Calculated properties

We ran hybrid DFT (HSE06) on Ge substituting for P (3-fold site) in Ca3Cu2Zn2P4 (P-3m1) (1 in 12) (remark: doubtful) and found that its total spin moment per cell is 0.000 μB and its largest local magnetic moment (spin contribution) is 0.000 μB.
When a neutral Si-on-Bi antisite in a sheet of SiBiTe3 (30-atom cell) is calculated with MS0 (remark: doubtful), the total spin moment per cell is 0.500 μB and the largest local magnetic moment (spin contribution) is 0.081 μB.
We ran DFT-PBEsol on a tin-on-antimony substitution (Sn_Sb) (site 2 of 2) in rhombohedral B₅P₂AsSb₂ (R3m, No. 160) (1 out of 6) (remark: doubtful) and found that its total spin moment per cell is 0.147 μB and its largest local magnetic moment (spin contribution) is 0.009 μB.
We ran MS0 on a gold-on-copper substitution (Au_Cu) in triclinic CuPbF₆ (P-1, No. 2) (1 out of 4) (remark: doubtful: the run may have ended in a false, metastable or unconverged electronic or spin state) and found that its total spin moment per cell is 4 μB.